formula & space group & case & functional & remark & result \\
\hline
CdMg3Te4 & P-43m & gadolinium dopant on a cadmium site (GdCd), an ordered alloy & r2SCAN+rVV10 with HSE06 band edges & a further charge may be stable; this method missed its lab check & most positive stable charge 1 e; minimum stable charge state 0.00 e \\
O4SnZn2 & P4_122 & carbon in an interstitial position (C_i) & r2SCAN with HSE06 band edges & a further charge may be stable; a lower state may be missing & most positive stable charge 4 e; minimum stable charge state 0.00 e \\
AlSb & F-43m & copper dopant on an aluminum site (CuAl) & hybrid DFT (HSE06) & this method missed its lab check & most positive stable charge 0.00 e; minimum stable charge state -2 e \\
Bi3SbTe6 & R-3m & bromine dopant on a tellurium site (BrTe), an ordered alloy, on the 3a site with 6 Bi neighbours at a mean 3.26 Å & r2SCAN+rVV10 with HSE06 band edges & a further charge may be stable; this method missed its lab check & most positive stable charge 1 e; minimum stable charge state 0.00 e \\
Ge4S3Se & P-1 & copper in an interstitial position (Cu_i), an ordered alloy & hybrid DFT (HSE06) & a lower state may be missing; this method missed its lab check & most positive stable charge 1 e; minimum stable charge state -1 e \\
rhombohedral BaTiO3 & R3m & Pd on Ti's site & r2SCAN with HSE06 band edges & a further charge may be stable & most positive stable charge 1 e \\
MgSe4Zn3 & P-43m & erbium dopant on a zinc site (ErZn), an ordered alloy & r2SCAN with HSE06 band edges & this method missed its lab check & most positive stable charge 1 e; minimum stable charge state 0.00 e \\
YAG (Y3Al5O12) & Ia-3d & Se on O's site & hybrid DFT (HSE06) & a further charge may be stable; the carriers may be the host's own; a charge may not be stable & most positive stable charge 6 e \\
ferroelectric LiNbO3 & R3c & Rh on Nb's site & DD-RSH-CAM & a further charge may be stable; the carriers may be the host's own; a charge may not be stable & most positive stable charge 3 e \\
rhombohedral Bi2Te3 & R-3m & interstitial Mo & DD-RSH-CAM & a lower state may be missing; a further charge may be stable; this method missed its lab check & most positive stable charge 3 e; minimum stable charge state 0.00 e \\
luzonite Ga3AlAs4 & P-43m & interstitial Mg, an ordered alloy & r2SCAN with HSE06 band edges & a further charge may be stable; a lower state may be missing & most positive stable charge 2 e \\
2H-MoSe2 & P6_3/mmc & silver dopant on a molybdenum site (AgMo) & hybrid DFT (HSE06) & - & most positive stable charge 1 e \\
Al3As4In & P-43m & titanium dopant on an indium site (TiIn), an ordered alloy & hybrid DFT (HSE06) & this method missed its lab check & most positive stable charge 1 e; minimum stable charge state -1 e \\
rutile GeO2 & - & nitrogen in an interstitial position (N_i) & hybrid DFT (HSE06) & a lower state may be missing; a further charge may be stable; this method missed its lab check & most positive stable charge 3 e \\
AlInP2 & P-4m2 & niobium dopant on an aluminum site (NbAl) & r2SCAN with HSE06 band edges & - & most positive stable charge 2 e; minimum stable charge state -1 e \\
HfO4Zr & P2_1 & palladium dopant on a hafnium site (PdHf), an ordered alloy & hybrid DFT (HSE06) & the carriers may be the host's own; a charge may not be stable & most positive stable charge 2 e \\
Al4AsSb3 & P-43m & cobalt in an interstitial position (Co_i), an ordered alloy & hybrid DFT (HSE06) & a lower state may be missing; this method missed its lab check & most positive stable charge 1 e; minimum stable charge state 0.00 e \\
hexagonal CdS & - & iodine dopant on a sulfur site (IS) & hybrid DFT (HSE06) & this method missed its lab check & most positive stable charge 1 e; minimum stable charge state 0.00 e \\
Al3InP4 & P-43m & sodium in an interstitial position (Na_i), an ordered alloy & r2SCAN with HSE06 band edges & a lower state may be missing & most positive stable charge 1 e; minimum stable charge state 0.00 e \\
antimonselite (Sb2Se3) & - & arsenic dopant on an antimony site (AsSb), on the 4c site with 5 Se neighbours at a mean 2.84 Å & DD-RSH-CAM & a charge may not be stable; a further charge may be stable & most positive stable charge 2 e; minimum stable charge state 0.00 e \\
Ge4SSe3 & P-1 & niobium dopant on a germanium site (NbGe), an ordered alloy, on the 2i site with 1 S + 2 Se neighbours at a mean 2.53 Å & hybrid DFT (HSE06) & a charge may not be stable & most positive stable charge 2 e \\
S3SeZn4 & P-43m & titanium in an interstitial position (Ti_i), an ordered alloy & DD-RSH-CAM & a lower state may be missing; a further charge may be stable; this method missed its lab check & most positive stable charge 3 e; minimum stable charge state 0.00 e \\
zinc-blende SZn & - & lithium dopant on a zinc site (LiZn) & hybrid DFT (HSE06) & a lower state may be missing; a further charge may be stable; not checked against measurements & most positive stable charge 1 e; minimum stable charge state -1 e \\
MgSe2Zn & P-4m2 & titanium dopant on a magnesium site (TiMg), an ordered alloy & hybrid DFT (HSE06) & this method missed its lab check & most positive stable charge 2 e; minimum stable charge state 0.00 e \\
zinc-blende CdTe & F-43m & germanium dopant on a tellurium site (GeTe) & DD-RSH-CAM & a charge may not be stable; a further charge may be stable & most positive stable charge 4 e \\
Ga3AlP4 & P-43m & Be on Al's site, an ordered alloy & r2SCAN with HSE06 band edges & this method missed its lab check & most positive stable charge 0.00 e; minimum stable charge state -1 e \\
α-MoO3 & Pnma & tungsten in an interstitial position (W_i) & hybrid DFT (HSE06) & a lower state may be missing; a further charge may be stable; this method missed its lab check & most positive stable charge 6 e; minimum stable charge state 0.00 e \\
Al7N8Sc & Cm & lithium dopant on a scandium site (LiSc), an ordered alloy & DD-RSH-CAM & the carriers may be the host's own; a charge may not be stable; a further charge may be stable & most positive stable charge 4 e \\
MgSe8Zn7 & F-43m & palladium dopant on a zinc site (PdZn), an ordered alloy, on the 4b site with 4 Se neighbours at a mean 2.47 Å & DD-RSH-CAM & - & most positive stable charge 1 e; minimum stable charge state -1 e \\
rhombohedral AlLaO3 & - & titanium dopant on a lanthanum site (TiLa) & hybrid DFT (HSE06) & this method missed its lab check & most positive stable charge 1 e; minimum stable charge state -1 e \\
AlGaSb2 & P-4m2 & hydrogen dopant on an antimony site (HSb), an ordered alloy & hybrid DFT (HSE06) & a charge may not be stable; a further charge may be stable & most positive stable charge 2 e \\
MgAl2O4 spinel & Fd-3m & interstitial Au & hybrid DFT (HSE06) & a lower state may be missing; a charge may not be stable; the carriers may be the host's own; this method missed its lab check & most positive stable charge 5 e \\